Compound; Symmetry; Theory; Remark; Electron effective mass [mₑ]
TiSiC2; Pmc21; SCAN; -; 0.97
Ca3ZnTa4N4O8; P-42m; r²SCAN; doubtful; 0.38
YPSe4; P-1; rVV10; -; 0.60
K2MgH3F; Immm; HISS; -; 0.53
Sn5SiN8; R-3m; r²SCAN; -; 0.14
Ag3AsS3; R3c; r²SCAN; doubtful; 0.47
ThPbBr6; P-31c; r²SCAN+rVV10; -; 1.25
In2GaP2Sb; Imm2; vdW-DF-C09; -; 0.03